Computed values

Within r²SCAN+rVV10, the band of the bend of OH bonded to Si (mixed with the symmetric Si-O stretch of OH bonded to Si; the lower in wavenumber of 2 such; one mode per cell) at the reacting site after the step O-H* + HfCl4 → O-HfCl3* + HCl on α-quartz SiO2(0001) with 9.7 geminal SiOH/nm² (supercell cross-section 1.4 nm²) (remark: the product may have lower forms; less sure, as it couples to atoms that were held) is found to have a share of the named motion in the band of 43 %.